Simulation summary

## Cs2SiCl5Br (space group I4mm)
PET-OMat-S+D3(BJ) (machine-learned potential) results
atomic volume: 30.4 Å^3/atom